r2SCAN predicts that Ba3Pd2Cu (Pnma) has an E_f of -0.40 eV atom⁻¹. r2SCAN predicts that Rh2IrZn (Cm) has an absorptive part ε2 of the interband dielectric function averaged from 800 to 2500 nm of 77. r2SCAN+rVV10 predicts that ordered Ba0.8Sr0.2S (Immm) has a B/G of 1.71, a longitudinal elastic wave velocity (vl) of 4.50 km/s, a shear sound velocity of 2.58 km/s, a mean sound velocity vm of 2.86 km/s, a Debye temperature (ΘD) of 270 K and a lower limit of lattice thermal conductivity of 0.54 W m⁻¹ K⁻¹. r2SCAN gives Y2CuS4 (P21/c) a calculated Eg^dir of 2.02 eV. r2SCAN+U shifted to the HSE06 gap predicts that Ca4Mn2O7 (Cmce) has a refractive index along the a axis at 589 nm of 2.09, a refractive index for 589 nm light polarised parallel to the b-axis of 2.04 and an index of refraction along c at a wavelength of 589 nm of 2.00. r2SCAN gives Ni2AgZn9 (P4/mmm) an occupation n_3d per Ni atom of 9.1, a band center ε_3d − EF of occupied Ni states of -1.86 eV, an occupation n_4d per Ag atom of 9.8, a band center ε_4d − EF of occupied Ag states of -5.83 eV, an occupation n_3d per Zn atom of 10 and a band center ε_3d − EF of occupied Zn states of -7.91 eV. r2SCAN predicts that Mg6AgGa3 (P21/m) has a density of electronic states at εF of 0.33 per eV per atom. r2SCAN gives ordered Y3In0.75Al0.25 (P4/mmm) a normalized volume derivative of the magnetic moment, (V/M)(dM/dV) of 0.87 and a K of 49.0 GPa. r2SCAN+rVV10 shifted to the HSE06 gap predicts that K2InPuCl6 (P21/c) has a refractive index at 589 nm nearly normal to the ab plane of 1.74, a refractive index at 589 nm in a direction 6° from the a axis of 1.76 and a refractive index for 589 nm light polarised parallel to the b-axis of 1.76. r2SCAN predicts that ZrTiRu (Cmcm) has an imaginary part of the dielectric constant due to interband transitions at 0.5 eV of 52, an imaginary part of the dielectric constant due to interband transitions at 0.75 eV of 38, an imaginary part of the dielectric constant due to interband transitions at 1 eV of 32, an imaginary part of the dielectric constant due to interband transitions at 1.25 eV of 34, an imaginary part of the dielectric constant due to interband transitions at 1.5 eV of 35 and an imaginary part of the dielectric constant due to interband transitions at 2 eV of 27. r2SCAN predicts that YSn3 (Amm2) has an imaginary part of the dielectric constant due to interband transitions at 3 eV of 14 and an imaginary part of the dielectric constant due to interband transitions at 5 eV of 6.2. r2SCAN+U gives Ca3NpO6 (R-3) an absolute value of the spin moment μS at the Np site (SOC included) of 0.98 μB. r2SCAN predicts that Ca3IrIn3Sn2 (P-62m) has a λ at the reflectance dip of 440 nm and a reflectance at the dip of 43 %. r2SCAN predicts that Ni2GaGe3 (C2221) has an imaginary part of the dielectric constant due to interband transitions at 0.5 eV of 58, an imaginary part of the dielectric constant due to interband transitions at 0.75 eV of 50, an imaginary part of the dielectric constant due to interband transitions at 1 eV of 42, an imaginary part of the dielectric constant due to interband transitions at 1.25 eV of 29, an imaginary part of the dielectric constant due to interband transitions at 1.5 eV of 26 and an imaginary part of the dielectric constant due to interband transitions at 2 eV of 25. r2SCAN gives Ag6UF12 (R-3) an unscreened plasma frequency of 0.38 eV, a Fermi-surface rms average of vF of 0.53 ×10⁵ m/s, a ρ0 × λ of 194 ×10⁻¹⁶ Ω m², a minimum plasma frequency of 0.26 eV, a Drude plasma energy (maximum over directions) of 0.42 eV and a resistivity × MFP along the best axis of 157 ×10⁻¹⁶ Ω m². r2SCAN+rVV10 gives La8P4Se3 (C2/m) an unscreened plasma frequency of 2.84 eV, a Fermi-surface rms average of vF of 4.08 ×10⁵ m/s, a ρ0 × λ of 28.2 ×10⁻¹⁶ Ω m², a minimum plasma frequency of 2.62 eV, a Drude plasma energy (maximum over directions) of 3.00 eV and a resistivity × MFP along the best axis of 26.6 ×10⁻¹⁶ Ω m².